Simulation summary

Within GGA-PBEsol, the (010) face of NiCoGeSi (P21/m) (9.7 Å film) is found to have a mean distance to the nearest neighbour of 2.252 Å, a distance between the film's outermost nuclei of 8.163 Å and a shortest distance between two atoms of 2.196 Å.

Within RPBE, the (110) face of Au2NiPd (P4/mmm) (8.3 Å film) is found to have a work function of 4.77 eV.